DFT results

| compound | space group | case | method | O–H–Hf bond angle [°] | d(H···O) to the closest acceptor that O–H points towards [Å] | donor–acceptor distance d(O···O) for the closest acceptor faced by O–H [Å] | O-H···O angle to the nearest acceptor that the O-H bond points toward [°] |
|---|---|---|---|---|---|---|---|
| monoclinic HfO2 | P21/c, monoclinic | F interstitial defect paired with a H interstitial defect, charge 0, C1 symmetry, atom: the defect's H, with 1 O and 1 Hf as neighbours | DFT (r2SCAN) | 65 | 1.86 | 2.5 | 121 |